Computed values

wolframite-type indium vanadate in P2/c, no. 13 by hybrid DFT (HSE06) => computed bandgap 3.04 eV
lanthanum lutetium scandium oxide (La2LuScO6) in P2_1/c, no. 14 by hybrid DFT (HSE06) => computed bandgap 6.14 eV
AlB4N5 in I-4m2, no. 119, (001) biaxial strain, ε∥ = -2.25%, ε⊥ = 0 by DFT (LDA) => computed bandgap 3.01 eV
NbTa3 intermetallic in P4_2/mmc, no. 131 by hybrid DFT (HSE06) => computed bandgap 0.00 eV
Ag2In in Cmcm, -1.5% biaxial strain in the (001) plane by HISS => computed bandgap 0.00 eV
HgSTe3Zn3 in P3m1, no. 156 by HSE12 => computed bandgap 0.80 eV
magnesium cadmium oxide (MgCd3O4) in P-43m, no. 215, under uniaxial strain of +1.5% in the [110] direction by HSE12 => computed bandgap 2.23 eV
AuPSe2 in Pm by HSE06+D3(BJ) => computed bandgap 0.55 eV